r²SCAN gives rhombohedral Au₂Ta₉ (R3̄m) a mean atomic volume of 17.8 A^3/atom.
HSE gives BaThP2 (R-3m) a mean atomic volume of 29.7 A^3/atom.
r²SCAN gives orthorhombic TiBeN₂ (Pnma) a mean atomic volume of 8.9 A^3/atom.
r²SCAN predicts that Mo6Hg (P4/nmm) has a mean atomic volume of 16.5 A^3/atom.